Computed values

DFT (r2SCAN) predicts that ZnScGaSe₃Te (P1, triclinic) has an atomic volume of 28.2 Å³/atom.